First-principles data

Ni2CoTi (space group Amm2) by DFT-PBEsol → elastic shear modulus 107 GPa, Young's modulus E 275 GPa